When orthorhombic As5 B3 In2 in #44 is calculated with PBE+D3, the formation energy per atom is 0.14 eV/atom. When monoclinic Nb1 O8 Sc2 Ta1 in #3 is calculated with MACE-MPA-0 (machine-learned potential), the formation energy per atom is -3.28 eV/atom. When tetragonal Br1 Cl1 Fe1 in #129 is calculated with SevenNet-l3i5 (machine-learned potential), the formation energy per atom is -0.12 eV/atom. We ran SevenNet-0 (machine-learned potential) on Ga2YN3 in Immm and found that its formation energy per atom is -0.60 eV/atom. We ran PET-MAD-S 1.6 (machine-learned potential) on CuPt-ordered InAlP$_{2}$ and found that its formation energy per atom is -0.53 eV/atom. When cubic chromium disulfide in #227 is calculated with PET-OMat-S (machine-learned potential), the formation energy per atom is -0.53 eV/atom. When GaAlP2 in Pmc21 is calculated with DFT (PBEsol), the formation energy per atom is -0.48 eV/atom. We ran PET-MAD-S 1.6 (machine-learned potential) on InB5N4P2 in P3m1 (remark: doubtful: it includes the strain energy of another functional's geometry) and found that its formation energy per atom is 0.08 eV/atom.